Computed values

With ωB97M-V/SMD//B3LYP-D4, we obtain for the first transition state in the aqueous oxidation of the Si-C bond of Si(OH)F2-CH3 (a cluster model of a low-k organosilicate) by H2O2 (3 further explicit waters, etchant at 1 mol/L, multistep oxidation; at this point: Si-O forms and H transfer) a WBI(Si–C_leaving) of 0.79, a central Si atomic charge (IAO) of 1.88 e, a q_IAO(leaving C) of -0.94 e and a Wiberg bond order of the Si–O bond being formed of 0.37. With ωB97M-V/SMD//B3LYP-D4, we obtain for the second transition state in the aqueous cleavage of the Si-C bond of Si(OH)3-C6H5 (a cluster model of a low-k film, as made or after a plasma) by HF2⁻ (3 further explicit waters, etchant at 1 mol/L, associative path; at this point: Si-C breaks and H transfer) a WBI(Si–C_leaving) of 0.39, a central Si atomic charge (IAO) of 1.86 e and a q_IAO(leaving C) of -0.47 e.